Calculations on the band of the Si-O stretch of O bonded to La and Si (the lower in wavenumber of 2 such; one mode per cell) at the reacting site before the step La-O-H* + HfCl4 → La-O-HfCl3* + HCl (earlier: LaCp3 binds at O-H and loses Cp as CpH, then H2O replaces the grafted group's Cp with OH, releasing CpH (twice)) on α-cristobalite SiO2(101) surface with 4.9 single silanol groups per nm² (1.6 nm² cell) with rev-vdW-DF2 (remark: other bonds also changed, which the equation doesn't show) yield a bond length averaged over the stretching bonds of 1.590 angstrom.